DFT results

When rhombohedral SnPd6La2B (R-3m) is calculated with r2SCAN, the interband imaginary permittivity ε″ at 3 eV is 9.7 and the interband imaginary permittivity ε″ at 5 eV is 7.9.

We ran r2SCAN on monoclinic Mo5Ta3 (P2/m) and found that its interband imaginary permittivity ε″ at 3 eV is 23 and its interband imaginary permittivity ε″ at 5 eV is 20.

We ran r2SCAN on rhombohedral Zr3HfN4 (R-3m) and found that its interband imaginary permittivity ε″ at 0.5 eV is 30, its interband imaginary permittivity ε″ at 0.75 eV is 7.7, its interband imaginary permittivity ε″ at 1 eV is 3.3, its interband imaginary permittivity ε″ at 1.25 eV is 1.8, its interband imaginary permittivity ε″ at 1.5 eV is 1.0 and its interband imaginary permittivity ε″ at 2 eV is 0.60.

We ran r2SCAN on tetragonal NbTi2Zr (P4/mmm) and found that its interband imaginary permittivity ε″ at 3 eV is 16 and its interband imaginary permittivity ε″ at 5 eV is 11.

When rhombohedral Ti5N3H2 (R-3m) is calculated with r2SCAN, the interband imaginary permittivity ε″ at 0.5 eV is 94, the interband imaginary permittivity ε″ at 0.75 eV is 51, the interband imaginary permittivity ε″ at 1 eV is 30, the interband imaginary permittivity ε″ at 1.25 eV is 32, the interband imaginary permittivity ε″ at 1.5 eV is 30 and the interband imaginary permittivity ε″ at 2 eV is 26.

We ran r2SCAN+rVV10 on monoclinic BiLa6P2S3 (C2/m) and found that its interband imaginary permittivity ε″ at 0.5 eV is 25, its interband imaginary permittivity ε″ at 0.75 eV is 6.3, its interband imaginary permittivity ε″ at 1 eV is 2.9, its interband imaginary permittivity ε″ at 1.25 eV is 1.6, its interband imaginary permittivity ε″ at 1.5 eV is 1.4 and its interband imaginary permittivity ε″ at 2 eV is 3.0.

When monoclinic Ga2Zn8Ag (C2/m) is calculated with r2SCAN, the interband imaginary permittivity ε″ at 0.5 eV is 113, the interband imaginary permittivity ε″ at 0.75 eV is 103, the interband imaginary permittivity ε″ at 1 eV is 75, the interband imaginary permittivity ε″ at 1.25 eV is 74, the interband imaginary permittivity ε″ at 1.5 eV is 58 and the interband imaginary permittivity ε″ at 2 eV is 38.

We ran r2SCAN on tetragonal PdSrGe (I41md) and found that its interband imaginary permittivity ε″ at 3 eV is 5.7 and its interband imaginary permittivity ε″ at 5 eV is 4.2.